{"formula": "ZrCl3", "sg": "C2/m", "xc": "HSE06+D3", "net magnetic moment [μB per atom]": 0.00}
{"formula": "Cu4SI2", "sg": "P21, #4", "xc": "HSE", "calculated least direct gap [eV]": 2.15}
{"formula": "OsIrP", "sg": "F-43m, #216", "xc": "r²SCAN", "density [g/cm³]": 16.07, "energy above competing phases [meV/atom]": 274, "cohesive energy [eV/atom]": 6.37, "states at Fermi level [per eV per atom]": 0.77}
{"formula": "ordered K0.5Na0.5Cl", "sg": "R-3m, #166", "xc": "r2SCAN+rVV10", "net magnetic moment [μB per atom]": 0.00}
{"formula": "La3HoO4Te2", "sg": "P4mm, #99", "case": "temperature: 300", "xc": "Boltzmann equation in PET-OMat, on a structure that the potential relaxed and DFT didn't", "share of the lattice thermal conductivity that is tunnelling between modes at 300 K by the Boltzmann equation in a learned potential [%]": 3, "share of the heat-carrying phonons' scattering that is by four-phonon collisions at 300 K by the Boltzmann equation in a learned potential [%]": 8, "free path beyond which half of the heat is carried at 300 K by the Boltzmann equation in a learned potential [nm]": 16.0}
{"formula": "ThOTe", "sg": "P4/nmm, #129", "xc": "r²SCAN", "formation energy [eV per atom]": -2.90}
{"formula": "VMoO5(OH)", "sg": "P1", "xc": "an optimally tuned hybrid with spin-orbit coupling", "calculated band gap [eV]": 4.11}
{"formula": "NiFeOF3", "sg": "Amm2", "xc": "r2SCAN+U", "density [g/cm³]": 4.66}